DFT results

1. a-In–Ga–Zn–O with cation ratio In:Ga:Zn = 1:4:1, O atom (neighbours Ga at 1.81 Å (which has 4 O), Zn at 1.98 Å (4 O), In at 2.08 Å (5 O)), undefected host, quenched structure no. 4, broadening width 1 eV, energies corrected to reproduce the experimental peak in ZnO: r2SCAN with half a core hole (remark: not checked against measurements; a learned potential made the glass) peak cross-section of the O K-edge absorption (1st of 4 peaks) 0.80 Mb, peak cross-section of the O K-edge absorption (2nd of 4 peaks) 0.85 Mb, peak cross-section of the O K-edge absorption (3rd of 4 peaks) 0.97 Mb, peak cross-section of the O K-edge absorption (4th of 4 peaks) 0.54 Mb
2. a-Al2O3/bixbyite In2O3(001), O atom (bonded to 1 H at 0.98 Å and 2 Al at 1.84 to 1.90 Å; bonded to the added H; 1.7 Å into the amorphous Al2O3 from the interface) at W on In's site with added H (charge +3; spin moment 1 μB; at the interface) in a stack: r2SCAN ΔSCF on HSE06 geometries (remark: atoms' shifts narrowly missed their lab check; one small model of the interface; the mean of any spin-split line; includes a wider rearrangement of the stack; includes this model's interface dipole) core-level O 1s binding-energy shift (relative to the mean line inside the bixbyite In2O3 without the defect) 3.57 eV